Calculated properties

Q: What does DFT (r2SCAN) give for the (100) facet of niobium trialuminide (NbAl3) [I4/mmm, #139] (D022 structure, 15.3 Å slab, relaxed in the 1×1 cell, cut between atomic planes 1.92 Å apart, with Nb and Al outermost on both sides, for the Al atom 1.92 Å below the outermost atom)?
A: The outward displacement from the ideal bulk position is -0.01 angstrom, the lateral atomic relaxation from the bulk-truncated position is 0.00 angstrom, the partial charge from Bader analysis is 0.40 e and the shortest Al-Nb interatomic distance is 2.662 angstrom.

Q: What does r2SCAN+rVV10 give for the polar Pca2₁ phase of ZrO2 with 6.25 cat.% Cr and compensating vacancies on 1.56% of O sites (cell and ions relaxed to zero stress, single Zr30Cr2O63 SQS cell, single-domain state, 1 along the long axis, 3 along P measured from the fluorite phase) (remark: not checked against measurements)?
A: The 33 component of the piezoelectric strain tensor d is -3.4 pm/V, the 31 component of the piezoelectric strain tensor d is -1.7 pm/V, the 32 component of the piezoelectric strain tensor d is -2.5 pm/V, the 15 component of the piezoelectric strain tensor d is -2.5 pm/V, the 24 component of the piezoelectric strain tensor d is 7.6 pm/V and the clamped-film piezoelectric coefficient d33,f along c is -4.76 pm/V.

Q: What does HSE06 on r2SCAN+rVV10 geometries give for Si in place of Al at the 180° domain wall on (11-20) in wurtzite AlN (the armchair inversion boundary, charge +1, one defect per 107 Å² of wall) (remark: not checked against measurements; uncorrected for its images' field, which can attract the wall)?
A: The E_bind (defect–wall, positive when attractive) is 0.038 eV and the absolute energy difference between the two domains is 0.000 eV.

Task: estimate the transition-state theory on HSE06-D3(BJ)//r2SCAN+rVV10 result for the reaction O-H* + Mo(cht)(CO)3 → O-Mo(CO)3(cht·H)* (Mo(cht)(CO)3 = tricarbonyl(cycloheptatriene)molybdenum) at a full inhibitor layer of (dimethylamino)trimethylsilane (bound by SiMe3(NMe2) + H* → SiC3H9* + C2H7N; 2.8 per nm²), less one molecule per cell, on amorphous SiO2 with 4.1 OH per 100 Å² of surface (surface cell area 1.45 nm², p = 10 Pa) (remark: not checked against measurements; from a constrained structure, not a true saddle; one patch of a glass that a learned potential made; the product can fall back, so it assumes a further step that takes 1 s; the slab has a lower form; with estimated vibrations).
Answer: log10 of the net rate per site in s⁻¹ at 150 °C, ignoring competing reactions -14.3, log10 of the net rate per site in s⁻¹ at 250 °C, ignoring competing reactions -14.2 and log10 of the net rate per site in s⁻¹ at 350 °C, ignoring competing reactions -14.2

Task: estimate the DFT (r2SCAN) result for Pb3RuLa5 [P63/mcm, #193].
Answer: lattice parameter along the a axis 9.723 angstrom and lattice parameter c 7.157 angstrom

Task: estimate the LAK on r2SCAN geometries result for an In atom (neighbours O at 2.05, 2.17, 2.18, 2.20, 2.32 and 2.60 Å; nearest metal Zn at 3.13 Å; 4.5 Å from the defect) at an O vacancy (charge +1; the missing O was bonded to 2 Ga and 1 Zn; nearest metals Ga at 1.8 Å, Ga at 1.8 Å, Zn at 2.2 Å, Ga at 3.2 Å and In at 3.4 Å) in reduced-density amorphous InGaZnO4 (ρ = 5.24 g cm⁻³) (remark: a learned potential made the glass; this form is never the stable one in HSE06).
Answer: l = 0 component of the spin population in the atom's PAW augmentation sphere 0.003 electrons, p component of the local spin magnetization in the PAW sphere 0.001 electrons and d-orbital spin population in the atom's PAW sphere 0.001 electrons

Q: What does LAK give for rocksalt hafnium mononitride [Fm-3m, #225] (r2SCAN-optimized geometry)?
A: The ballistic conductance per unit area across the (001) plane is 1.06 ×10¹⁵ S/m², the ballistic conductance per unit area across the (110) plane is 1.15 ×10¹⁵ S/m² and the ballistic conductance per unit area across the (111) plane is 1.18 ×10¹⁵ S/m².

Q: What does rev-vdW-DF2//r2SCAN+rVV10 give for the reaction H* + H* → H2(g) (recombinative desorption) at the two atoms of one dimer (Si-H and Ge-H) on (001)-(2×1) surface of Si, clean away from the reaction site (slab model with a 2.36 nm² lateral cell) (remark: not checked against measurements; other bonds change too; the surface rearranged as it relaxed)?
A: The reaction energy to the separated products is 1.33 eV, the reaction energy to the adsorbed products, before desorption is 1.25 eV and the E_des of the gaseous product is 0.07 eV.